Cd3SSeTe [P3m1]
functional: PBE
cell volume per atom: 30.6 Å³ per atom

Mo2STe3 [P3m1]
functional: LDA
theoretical largest energy gap near the Fermi level: 0.219 eV
theoretical energy gap between occupied and unoccupied states: 0.219 eV

InGaS2 [R3m]
functional: PBE+D3(BJ)
theoretical VBM–CBM gap: 0.89 eV

naquite (iron monosilicide), (001) surface plane, 8.8 Å thick
functional: SCAN
remark: doubtful: it includes the strain energy of another functional's geometry
surface energy γ: 2.29 J/m2

MgCd2Zn2Te5 [Cm], neutral zinc-site vacancy (site 1 of 2), 30-atom simulation cell
functional: PBEsol
mean outward displacement of first-shell atoms from the defect site: -0.104 angstrom
largest displacement magnitude among host-lattice atoms: 0.289 angstrom

Ga3Al2P4As [R3m], (11-20) surface plane, 3.9 Å thick
functional: r²SCAN+D3(BJ)-ATM
remark: doubtful: it includes the strain energy of another functional's geometry
surface energy γ: 0.82 J/m2

RuNiAl2 [P4mm], tin dopant on an aluminum site (site 4 of 6), with 8.33% tin
functional: PBEsol
D(E) averaged from about 0.4 eV below to about 0.4 eV above E_F: 0.436 states/eV per atom

AlBAs2, (11-20) slab, approximately 9 Å thick, {110} in cubic notation
functional: PBEsol
theoretical VBM–CBM gap: 0.39 eV